Computed values

## MgCdZn2Te4 in R3m
r2SCAN+D3(BJ)-ATM results
lowest zone-centre optic mode frequency (negative when imaginary): 27.02 cm-1
average electronic part of the relative permittivity: 6.983
static refractive index n(0) averaged over directions: 2.643

## CdHg2Zn2S5 in R3m
r²SCAN results
lowest zone-centre optic mode frequency (negative when imaginary): 20.56 cm-1
lattice thermal conductivity κ⊥ (normal to c) at room temperature: 1.896 W/(m·K)

## Sc2InAlN4 in Pm, +2% uniaxial strain along [010], other dimensions held
PBEsol results
lowest zone-centre optic mode frequency (negative when imaginary): 117.7 cm-1
average electronic part of the relative permittivity: 6.528
static refractive index n(0) averaged over directions: 2.555

## SrCa2LiN in P4/mmm
PET-OMAD-S (machine-learned potential) results
lowest zone-centre optic mode frequency (negative when imaginary): 106.0 cm-1

## KSrRhF6 in P312, +0.5% biaxial strain in the (11-20) plane
r²SCAN results
lowest zone-centre optic mode frequency (negative when imaginary): -56.84 cm-1
average electronic part of the relative permittivity: 2.277
static refractive index n(0) averaged over directions: 1.509

## BiSbS3 in Pmn21
r2SCAN+D3(BJ) results
lowest zone-centre optic mode frequency (negative when imaginary): 18.54 cm-1

## VCoSi in F-43m, +2.4% biaxial strain in the (001) plane, other dimensions held
r²SCAN results
lowest zone-centre optic mode frequency (negative when imaginary): 275.7 cm-1

## Zr2SnAsTe2 in P-4m2
rVV10 results
lowest zone-centre optic mode frequency (negative when imaginary): 71.45 cm-1

## PdSnF6 in R-3, -0.75% biaxial strain in the (0001) plane
PET-MAD-S 1.6 (machine-learned potential) results
lowest zone-centre optic mode frequency (negative when imaginary): -75.48 cm-1

## AgInTe2O8 in C2/m
MACE-MPA-0 (machine-learned potential) results
lowest zone-centre optic mode frequency (negative when imaginary): 37.46 cm-1

## L12 Pt3Ag in Pm-3m, +2.4% biaxial strain in the (001) plane, other dimensions held
SevenNet-l3i5 (machine-learned potential) results
lowest zone-centre optic mode frequency (negative when imaginary): 80.54 cm-1

## ordered PbGe0.25Sn0.75 in P-43m
HSE06 results
lowest zone-centre optic mode frequency (negative when imaginary): 24.33 cm-1

## HgZnSeS in Cc, +1.2% uniaxial strain along [010]
PBEsol results
lowest zone-centre optic mode frequency (negative when imaginary): 33.54 cm-1

## PdNiF6 in R-3, +1.5% shear strain between [0001] and [11-20]
HSE06 results
lowest zone-centre optic mode frequency (negative when imaginary): 137.7 cm-1

## NaCuS in P-6m2
PBEsol results
lowest zone-centre optic mode frequency (negative when imaginary): 136.0 cm-1
c-axis κ_lat at room temperature: 1.409 W/(m·K)
isotopically pure lattice thermal conductivity κ_pure at room temperature, averaged over x, y and z: 3.131 W/(m·K)

## WNiCu2 in P4mm
r²SCAN results
lowest zone-centre optic mode frequency (negative when imaginary): 119.4 cm-1

## CoPt in R-3m, on the lattice of RhPt
r²SCAN results
lowest zone-centre optic mode frequency (negative when imaginary): -41.64 cm-1

## SrSnSSe in P4/mmm
r²SCAN results
lowest zone-centre optic mode frequency (negative when imaginary): -134.3 cm-1

## Mo2Ru3Ag3 in Amm2
PBEsol results
lowest zone-centre optic mode frequency (negative when imaginary): 97.06 cm-1
e-ph coupling constant: 0.446
electron mean free path at room temperature: 3.375 nm

## SiTeH2 in Cm
optB88-vdW results
lowest zone-centre optic mode frequency (negative when imaginary): 47.30 cm-1

## W2AuPd3 in Pmm2
HSE03 results
lowest zone-centre optic mode frequency (negative when imaginary): 71.00 cm-1

## SrSnP in P4/nmm
r²SCAN results
lowest zone-centre optic mode frequency (negative when imaginary): 53.05 cm-1

## V2Co in I4/mcm
PBEsol results
lowest zone-centre optic mode frequency (negative when imaginary): 163.4 cm-1

## Ba2AlTaO6 in Fm-3m, at 10 GPa
PBEsol results
lowest zone-centre optic mode frequency (negative when imaginary): 147.1 cm-1
directionally averaged lattice thermal conductivity κL at room temperature: 13.96 W/(m·K)
isotopically pure lattice thermal conductivity κ_pure at room temperature, averaged over x, y and z: 14.04 W/(m·K)